Calculated properties

compound, space group, case, functional, result
orthorhombic ZnIn2TiN4, "Pmn21, No. 31", Mg_In center, the study of a defect in HSE06 (with r2SCAN's lattice and size correction), "defect's donor level by HSE06, below the conduction-band bottom 2.27 eV; defect's acceptor level by HSE06, above the valence-band top 0.44 eV; defect's deepest level by HSE06, from the nearer band edge 0.44 eV"
monoclinic LiCuCdSiSe2S2, "C2, No. 5", V_S center, the study of a defect in HSE06 (with r2SCAN+rVV10's lattice and size correction), "defect's donor level by HSE06, below the conduction-band bottom 2.35 eV; defect's acceptor level by HSE06, above the valence-band top 2.34 eV; distance of the anion vacancy's deepest level from a band edge, by HSE06 0.48 eV"